the Hf site occupied by Y in a stack of amorphous HfO2 between two TiN(001) contacts with an extra 5.2 O per nm² (interface 1, 2.8 Å from the electrode's outermost plane, site bonded to 1 N and 7 O, 8.6×10¹³ /cm²) was studied in HSE06 (remark: one site in one model), where its defect-to-electrode electron transfer (Bader charge analysis) equals -0.34 and its Bader charge on Y equals 2.27 e.